Calculated properties

At the r2SCAN level, TaNb3BC3 (Cm) shows a mean distance from B to its 2 nearest neighbours of 1.764 Å and a mean distance from C to its 2 nearest neighbours of 2.105 Å.